DFT results

Formula  Space group  System  expt.  Method  Remark  Result
bismuth aluminum chromium oxide (Bi2AlCrO6)  R3  -  -  r2SCAN+U  -  net magnetization 0.00 Bohr magnetons per atom
rubidium iron gold fluoride (Rb2FeAuF6)  C2/m  -  -  r2SCAN+U  -  net magnetization 0.00 Bohr magnetons per atom
CsTiO2  Fd-3m  -  -  DFT (r2SCAN)  -  heat of formation -2.48 eV per atom
LaOsPO  P4/nmm  -  -  DFT (r2SCAN)  -  mean atomic volume 17.5 Å³/atom
Tl2SeCl6  Fm-3m  -  -  r2SCAN+rVV10  -  heat of formation -0.89 eV per atom
LuAgSb2  P4/nmm  -  -  DFT (r2SCAN)  -  net magnetization 0.00 Bohr magnetons per atom
Al3V(OH)12  P1  -  -  r2SCAN+rVV10  the magnetic order is undecided  maximum local magnetic moment 1.54 μ_B; magnetisation μ0M 0.12 T; lowest energy among non-FM spin configurations, referenced to FM 0.0 meV per magnetic atom
AgAu3Se2  R-3m  -  -  hybrid DFT (HSE06)  -  net magnetization 0.00 Bohr magnetons per atom
tantalum vanadium iron antimonide (Ta2VFe3Sb3)  Imm2  -  -  r2SCAN+rVV10  -  mean atomic volume 16.7 Å³/atom
sodium lutetium mercury fluoride (NaLuHgF6)  P3  -  -  PBE0  -  net magnetization 0.00 Bohr magnetons per atom
barium gadolinium tungsten oxide (Ba2GdWO6)  Fm-3m  -  -  DFT (r2SCAN)  -  theoretical VBM–CBM gap 0.00 eV
SrGe(BO3)2  P21/c  -  -  GW (G0W0 from r2SCAN)  -  theoretical VBM–CBM gap 7.61 eV
beta-PtBr2  R-3  -  -  hybrid DFT (HSE06)  -  theoretical lowest direct bandgap 2.71 eV
rock-salt HfC  Fm-3m  -  -  DFT (PBE)  -  mean atomic volume 12.6 Å³/atom
MgMnN2  Fd-3m  -  -  DFT (PBE)  -  theoretical density 4.85 g/cm3; energy relative to competing phases 6 meV per atom; cohesive energy 4.56 eV per atom
YCo5  P6/mmm  -  -  r2SCAN with spin-orbit coupling in second variation  -  μ_orb of the most magnetic atom (r2SCAN) 0.099 μ_B
lead selenide (PbSe)  R3  -  -  r2SCAN+rVV10  -  net magnetization 0.00 Bohr magnetons per atom
BeP2O6  P6/mcc  -  -  r2SCAN+rVV10  -  net magnetization 0.00 Bohr magnetons per atom
titanium vanadium nitride (TiVN2)  R-3m  nonmagnetic calculation  -  DFT (PBE)  -  shear modulus 182 GPa; E 453 GPa
Na8La2O4(O2)3  R3m  -  -  DFT (r2SCAN)  -  heat of formation -1.83 eV per atom
cesium hydride (Cs2H17)  Pmm2  -  -  DFT (r2SCAN)  -  theoretical density 1.10 g/cm3; energy relative to competing phases 6 meV per atom; cohesive energy 2.21 eV per atom
thallium magnesium bromide (TlMgBr3)  Pnma  -  -  r2SCAN+rVV10  -  theoretical VBM–CBM gap 2.88 eV
copper sulfide (CuS2)  R-3m  -  CuS2 (pyrite type, Pa-3): density 4.24 g/cm³  DFT (r2SCAN)  -  theoretical density 4.12 g/cm3; energy relative to competing phases 36 meV per atom; cohesive energy 3.42 eV per atom; total DOS at the Fermi energy 0.43 per eV per atom
Si4P3H7  R3  -  -  DFT (r2SCAN)  -  net magnetization 0.00 Bohr magnetons per atom